DFT results

HSE06 hybrid DFT predicts that Rb2In2SiGe3O12 (P1) (on the lattice of K2In2SiGe3O12) has a computed Eg (direct) of 4.728 eV.